a-InGaZnO4 (cooling rate 270 K/ps), O atom (bonded to 2 In, 1 Ga and 1 Zn; 3.76 Å from the defect) at an O vacancy holding two H (charge +2; as one H on metal and a hydroxyl; the missing O was bonded to 2 Ga and 1 Zn; nearest metals Ga at 1.8 Å, Zn at 1.9 Å, Ga at 2.4 Å, In at 2.8 Å and Zn at 3.6 Å) | r2SCAN meta-GGA (remark: not checked against measurements; a learned potential made the glass; includes a lasting rearrangement of the glass; without the cell's charged background, about 0.2 eV higher per unit of positive charge; with the core hole its sign may differ) | initial-state O 1s binding-energy shift (relative to its element's mean in the defect-free film): 0.63 eV | initial-state O 1s binding-energy shift (relative to the same atom without the defect): 0.07 eV